| Formula | Space group | System | Theory | Remark | E_surf [J/m²] | experimental value |
|---|---|---|---|---|---|---|
| TiW3N4 | Imm2 | (100) surface, 4.3 Å film | PBEsol | - | 2.90 | - |
| NiAg2Zn5 | I4/mmm | (100) surface, 4.0 Å film | HSE06 | doubtful: it includes the strain energy of another functional's geometry | 0.97 | - |
| Fe3CoNi6 (010) | #11 | 6.0 Å film | WC | doubtful: it includes the strain energy of another functional's geometry | 2.71 | - |
| SC16 gallium monoarsenide (001) | - | 10.4 Å film | PET-OMat-S (machine-learned potential) | - | 0.40 | GaAs (zinc-blende, F-43m): surface energy 0.86 J/m² ((110) face) |
| AgAl (100) | #123 | 10.0 Å film | EAM (force field) | - | 1.09 | - |
| V5Ru2Fe (100) | #139 | 6.2 Å film | r2SCAN | - | 3.01 | - |
| ZnAlAsS (11-20) | #160 | 3.9 Å film | HSE06 | - | 0.49 | - |
| Y3Ir | Pnma | (100) surface, 7.2 Å film | r2SCAN+SOC | doubtful: it includes the strain energy of another functional's geometry | 1.31 | - |
| ZrInSn | Cmcm | (001) surface, 6.2 Å film | HSEsol | doubtful: it includes the strain energy of another functional's geometry | 1.37 | - |
| ScRu2CoGa4 (11-20) | #166 | 4.2 Å film | PBEsol | - | 1.54 | - |
| AgIn | P6/mmm | (10-10) surface, 18.1 Å film | PET-OMat-S (machine-learned potential) | - | 0.41 | - |
| α-hafnium metal (0001) | - | 15.0 Å film | rSCAN | doubtful: it includes the strain energy of another functional's geometry | 1.90 | - |
| RaSb2O6 | P-31m | (11-20) surface, 8.0 Å film | rMS-RPBEl | doubtful: it includes the strain energy of another functional's geometry | 0.89 | - |
| Ba2LaAu (110) | #99 | 5.5 Å film | PET-MAD-S 1.6 (machine-learned potential) | - | 0.43 | - |
| SrLaCuSe3 (010) | #11 | 6.2 Å film | r2SCAN | - | 0.79 | - |
| V5Cr4Zn (101) | #123 | 5.7 Å film | MACE-MPA-0 (machine-learned potential) | - | 2.82 | - |
| ZrAu2Ga (110) | #225 | 4.6 Å film | PET-MAD-S 1.6 (machine-learned potential) | - | 1.07 | - |
| TiPdP (001) | #62 | 7.3 Å film | HSE06 | doubtful: it includes the strain energy of another functional's geometry | 1.76 | - |
| MgHgZn2S4 | R3m | (11-20) surface, 7.8 Å film | r2SCAN | - | 0.41 | - |
| silver(I) sulfite (001) | #14 | 9.4 Å film | r2SCAN+D4 | - | 0.52 | - |
| Rh2Ni3 (10-11) | #166 | 4.5 Å film | r2SCAN | doubtful | 2.41 | - |
| HfPdCuGa (110) | #216 | 8.8 Å film | HSE06 | doubtful: it includes the strain energy of another functional's geometry | 1.66 | - |
| LiTl2GaF6 (11-20) | #164 | 5.9 Å film | r2SCAN | - | 0.13 | - |
| Tl2Cu2ZrS4 (010) | #12 | 5.6 Å film | HSE06 | - | 0.37 | - |
| PdCu4 (010) | #12 | 7.3 Å film | r2SCAN | - | 1.71 | - |
| BaSbO2Cl | Cmcm | (100) surface, 11.6 Å film | r2SCAN+D3(BJ) | - | 0.98 | - |
| potassium nitrite (001) | #14 | 10.1 Å film | MACE-MPA-0 (machine-learned potential) | - | 0.14 | - |
| Ag3ZnIn8 | Pm-3m | (111) surface, 7.5 Å film | PBEsol | - | 0.62 | - |
| PdAl4Si (110) | #141 | 4.2 Å film | r2SCAN+SOC | doubtful: it includes the strain energy of another functional's geometry | 1.19 | - |
| La2Pd6In | P-3m1 | (10-11) surface, 7.7 Å film | SG4 | doubtful: it includes the strain energy of another functional's geometry | 1.17 | - |
| Ta3TiC3Si (010) | #8 | 6.1 Å film | PBEsol | - | 2.79 | - |
| ScAgSn | P-6m2 | (11-20) surface, 11.7 Å film | r2SCAN | - | 1.12 | - |